Calculations on Pb2CdBr6 (P-3) with r2SCAN+rVV10 yield a density of 5.94 g/cm³, an energy above competing phases of 28 meV/atom and a cohesive energy of 2.85 eV/atom.
Calculations on Sr₃Ga₂As₄ (C2/c, no. 15) with HSE06 yield a theoretical least direct gap of 1.47 eV and a theoretical band gap with spin-orbit coupling of 1.32 eV.
When ZrSiO4 (I41/amd) is measured, the shear modulus is 109 GPa (zircon, single crystal, 298 K, isotropic average, nonmetamict) and the Young's modulus is 165 GPa (zircon, ceramic, 298 K). With r2SCAN+rVV10, we obtain for zircon (ZrSiO₄) a shear modulus of 108 GPa and a Young's modulus of 280 GPa.
Calculations on SrZrSe₃ (Pnma, no. 62) with HSE06+D3 yield a net moment of 0.00 μB per atom.
Calculations on LaMg₄In₂ (Pnnm, no. 58) with r2SCAN yield a density of 4.40 g/cm³, an energy above competing phases of 5 meV/atom, a cohesive energy of 2.55 eV/atom and a states at Fermi level of 0.31 per eV per atom.
Calculations on InSnO₂ (R3̄m, no. 166) with r2SCAN yield a bulk modulus of 121 GPa.
With HSE06, we obtain for CoHg₈As₇P₈ (P1, no. 1) a theoretical least direct gap of 0.42 eV.
With r2SCAN, we obtain for Ta₁₀Si₆N (Pmma, no. 51) (spin-unpolarized) a volume of 15.1 Å³ per atom.
Calculations on MoAs2Te2O10 (C2/c) with HSE06 yield a theoretical least direct gap of 3.75 eV.
Calculations on Na₇Al₂Sb₅ (P2₁/m, no. 11) with G0W0 from r2SCAN (with r2SCAN's spin-orbit coupling added) yield a theoretical least direct gap by G0W0 with spin-orbit coupling of 1.22 eV and a theoretical excess of the least direct gap over the band gap by G0W0 with spin-orbit coupling of 0.16 eV.
Calculations on SrCuN (Pnma, no. 62) with HSE06 yield a theoretical least direct gap of 1.15 eV and a theoretical band gap with spin-orbit coupling of 1.15 eV.
Calculations on Mg₈CdIr₇F₄₈ (R3̄, no. 148) with r2SCAN (remark: the magnetic order is undecided) yield a net moment of 0.14 μB per atom.
With r2SCAN+rVV10, we obtain for the (110) surface plane of Ba₃ZnON₂ (P4/mmm, no. 123) an ionization potential of 2.41 eV.
With r2SCAN, we obtain for Ti₂₄Ga₈C₁₆O (P3m1, no. 156) (spin-unpolarized) an energy of formation of -0.97 eV per atom.
Calculations on the (101̄4) surface plane of NaTmTe₂ (R3̄m, no. 166) with r2SCAN+rVV10 (remark: 4f levels left out) yield an ionization potential of 5.05 eV.
With r2SCAN, we obtain for a Nᵢ center in Dy₂FeN₃ (Immm, no. 71) (remark: 4f moments left out) a volume that one added N atom takes up of 9.6 Å³ and a change of the cell's net moment with one N atom added of 1.02 μB.
Calculations on (NO2)2(S3O10) (Cc) with evGW0 from r2SCAN yield a least direct gap by evGW0 of 7.73 eV.
Calculations on CaVF₅ (C2/c, no. 15) with r2SCAN yield a volume of 14.5 Å³ per atom.
Calculations on Pb₂Bi₂Po₅ (P3̄m1, no. 164) with r2SCAN+rVV10 yield a net moment of 0.00 μB per atom.
Calculations on the (210) surface plane of Zr₃Si (P4₂/n, no. 86) with r2SCAN yield a surface energy of 1.96 J/m².
Calculations on La2Ni2Sn (Immm) with r2SCAN yield a mean energy of a set of vacancies of 1.36 eV.
With r2SCAN, we obtain for the (103) surface plane of Zr₂TiN₃ (Immm, no. 71) a work function of 2.25 eV.
With r2SCAN, we obtain for Mg₄Al₆O₁₃ (I4̄3m, no. 217) a density of 2.71 g/cm³, an energy above competing phases of 116 meV/atom and a cohesive energy of 5.95 eV/atom.
With HSE06, we obtain for MgCdZn₂S₄ (Pc, no. 7) a theoretical least direct gap of 3.34 eV and a theoretical band gap with spin-orbit coupling of 3.32 eV.
With r2SCAN+rVV10, we obtain for PtGe₂ (Pnnm, no. 58) a bulk modulus of 134 GPa.
Calculations on perovskite BaZrS3 (Pnma) with r2SCANh yield an energy of formation of -2.18 eV per atom.
With the study of adsorption in HSE06+D4 (starting from r2SCAN's structures), we obtain for the (201) surface plane of Nb₂ReB₂ (P4/mbm, no. 127) an adsorption energy of H by HSE06+D4 of -1.29 eV, an adsorption energy of N by HSE06+D4 of -1.79 eV and an adsorption energy of H less that of N by HSE06+D4 of 0.50 eV.
Calculations on GeVO(PO4) (P-1) with HSE06 (remark: the magnetic order is undecided) yield a net moment of 0.00 μB per atom.
Calculations on the (021) surface plane of Sc₂ZrO (Cmmm, no. 65) with r2SCAN yield a work function of 3.17 eV.
Calculations on the (110) surface plane of koutekite (Cu₅As₂) with RPBE yield an adsorption energy of whole H2O in RPBE of -0.25 eV.
With r2SCAN+rVV10, we obtain for YZn₃Ga (I4mm, no. 107) an elongation of the equilibrium shape of 1, a flatness of the equilibrium shape of 1.031, a share of the equilibrium shape on its main form of face of 43 %, a mean surface energy of the equilibrium shape of 1.47 J/m², a formation energy of a 5 nm particle of -0.263 eV per atom and a sphericity of the equilibrium shape of 0.95.
With r2SCAN, we obtain for ε-VO(PO₄) (Cc, no. 9) an electronic permittivity by r2SCAN of 4.26.